DFT results

Within hybrid DFT (HSE06), a neutral vacancy on the Mn sublattice (next to 7 Ni and 5 Pd) in Ni6Pd3FeMn2 in Amm2 (24-atom cell, chemical potentials of the pure elements) (remark: doubtful: it includes the strain energy of another functional's geometry) is found to have a ΔE_f of 2.37 eV.